First-principles data

Nb(Mo) in monoclinic MnMoO4 in P2/c, No. 13 (substitution level 1/4) was studied in PBE+U (remark: not the ground state), where its largest atomic spin magnetic moment equals 3.600 Bohr magnetons.
The (010) facet of orthorhombic HfTiC in Cmmm, No. 65 (15.3-Å-thick slab) was studied in r2SCAN, where its average DOS within approximately ±0.2 eV of the Fermi level equals 0.601 states/eV per atom.
Within HSE06@PBE, 2H-AlP is found to have a calculated direct gap E_g,dir of 3.155 eV. Experiment gives AlP (F-43m) a smallest direct gap of 3.6 eV (298 K, at zone centre).
Within PBEsol, WMo3N4 in P-3m1 (remark: doubtful: the average over energy may be far from the value at the Fermi level itself, and can even change the other way) is found to have an average DOS within approximately ±0.4 eV of the Fermi level of 0.410 states/eV per atom.
Within MACE-MPA-0 (machine-learned potential), the (010) facet of orthorhombic Al2GaAs3 in Imm2, No. 44 (18.3-Å-thick slab) is found to have a γ_surf of 0.66 J/m^2.
Within LDA, a sheet of Ga2TeSe in P63mc (1 layer) (remark: doubtful) is found to have an ionisation energy of 5.56 eV.
Within r2SCAN+rVV10, Sn(Sb) in hexagonal Zr5SiSb3 in P63/mcm, No. 193 (16.7% Sn doping) is found to have an average DOS within approximately ±0.4 eV of the Fermi level of 0.411 states/eV per atom.
A thin film exposing the (100) face of TaWO4 (t_film ≈ 10 Å, surface ∥ parent {110}_tet, S replacing the outermost O) was studied in PBEsol, where its workfunction equals 4.71 eV.
Within MACE-MPA-0 (machine-learned potential), Cr substituting for Pt (site 2 of 3) in Pt3SSe5 in P3m1 (1 in 12) (remark: doubtful: it includes the strain energy of another functional's geometry) is found to have a substitution energy of -0.15 eV.
rhombohedral Co3Cu3Al2 in R-3m, No. 166 was studied in EAM (force field), where its volume per atom equals 12.5 Å³/atom.
Within HSEsol, MgO in Fm-3m is found to have a calculated energy gap of 6.42 eV. Experiment gives it a band gap of 7.8 eV (magnesia).
Zn(Al) in orthorhombic YIrAl in Imma, No. 74 (25% Zn doping) was studied in WC, where its average DOS within approximately ±0.4 eV of the Fermi level equals 0.613 states/eV per atom.
Within LDA, the (11-20) surface of AuAgAl in R3m (7.4 Å film) (remark: doubtful: it includes the strain energy of another functional's geometry) is found to have a γ_surf of 1.22 J/m^2.
NiRu2Al3 in P-3m1 was studied in PBE, where its ρλ along the c-axis equals 17.71 10⁻¹⁶ Ω m² and its energy relative to the composition-weighted average of RuAl and NiAl in their Pm-3m forms equals -57.67 meV per atom.
The (10-10) facet of wurtzite InP (14.6-Å-thick slab) was studied in LDA, where its ionisation energy equals 5.23 eV. Experimentally, InP (F-43m) has an ionisation energy of 5.7 eV (photoemission threshold).
Within PBE, tetragonal BaSrTiSnO6 in I-4, No. 82 is found to have a calculated energy gap of 3.09 eV.
Within PBE, rhombohedral HfZrC2 in R-3m, No. 166 is found to have a volume per atom of 12.8 Å³/atom.
Within PET-MAD-S 1.6+D3(BJ) (machine-learned potential), neutral V(Se) (site 4 of 7) in trigonal W3MoSSe7 in P3m1, No. 156 (pure-element reservoirs, 36-atom supercell) is found to have a formation enthalpy of 3.40 eV.
A 2D sheet of monoclinic HfPtSSe3 in Pm, No. 6 (number of layers: 1) was studied in PBE+D3(BJ), where its average nearest-neighbor distance equals 2.498 Å, its geometric thickness (center to center of the outermost atoms) equals 3.294 Å, its a-axis lattice constant equals 3.670 Å and its b equals 6.050 Å.
Within LDA, a 2D sheet of GeCr2SiSe6 is found to have a largest atomic spin magnetic moment of 3.379 Bohr magnetons.
Within PBEsol, a neutral B interstitial in ZrSi2 in Cmcm (30-atom cell) is found to have an average DOS within approximately ±0.4 eV of the Fermi level of 0.366 states/eV per atom.
A sheet of GeSb2STe3 in R3m (1 layer) was studied in rev-vdW-DF2 (remark: doubtful), where its EA equals 5.15 eV.
trigonal Nb2N3 in P-3m1, No. 164 was studied in r2SCAN, where its average DOS within approximately ±0.2 eV of the Fermi level equals 0.389 states/eV per atom.
Ag2Cr3Se6Te in P-62m was studied in PBEsol, where its net magnetization equals 0.15 μB/atom.